Simulation summary

DFT (r2SCAN) predicts that the (110) facet of D022 Ni₃Ta [I4/mmm] (non-spin-polarized) has a work function of 4.56 eV.

DFT (r2SCAN) gives the (120) facet of orthorhombic HNb₃Sn [Ama2] a work function of 3.92 eV.